Computed values

PBE predicts that orthorhombic LuErCo2C4 [Pmc2_1] has a formation enthalpy of 0.01 eV per atom.
PBE gives tetragonal HfTiSe4 [P-4m2] (at 2 GPa) an atomic volume of 22.2 Å3/atom.
LDA gives orthorhombic TaMoCo4Ni2 [Amm2] (+1.6% biaxial strain in the (010) plane) a unit cell dimension a of 4.114 Å, a unit cell dimension b of 5.033 Å, a c of 8.771 Å, a crystallographic density Dx of 11.52 g/cm^3, a mean nearest-neighbor separation of 2.440 Å and a minimum distance from Ni to its nearest neighbors of 2.420 Å.
rev-vdW-DF2 gives rhombohedral ReAg2Cl6 [R-3] (-2.4% biaxial strain in the (0001) plane) an out-of-plane strain ε⊥ for the (0001) orientation of 2.464 %.
r2SCAN+rVV10 gives an atomically thin sheet of Hf4N4Cl3Br a calculated minimum vertical band gap of 2.556 eV.
PET-OMat-S (machine-learned potential) predicts that tetragonal Pt2CuIn [P4/mmm] (+1% uniaxial strain along [100]) has a strain energy of 0.791 meV/atom and a longitudinal stress in uniaxial tension (+) or compression (−) of 1.496 GPa.
SevenNet-0 (machine-learned potential) predicts that Pd6Si2Ge [P-62c] has a formation enthalpy of -0.63 eV per atom.
PBEsol predicts that HgZnSeTe [Amm2] has a formation enthalpy of -0.14 eV per atom.
PBE gives tetragonal Ba2HfZrO6 [P4/mmm] (remark: doubtful: it includes the strain energy of another functional's geometry) a formation enthalpy of -3.51 eV per atom.
r2SCAN predicts that Na2CdVF7 [Imma] has a total magnetic moment per atom of 0.18 μ_B/atom.
PBE gives Ag2ClBr [P3m1] a crystallographic density Dx of 4.638 g/cm^3, a mean nearest-neighbor separation of 2.662 Å, a unit cell dimension a of 4.389 Å, a c of 21.32 Å and an avg. NN distance at the Ag site (4 neighbors) of 2.682 Å.
r2SCAN predicts that GeZr2O6 [C222] has an electron effective mass m* of 0.66 m_0.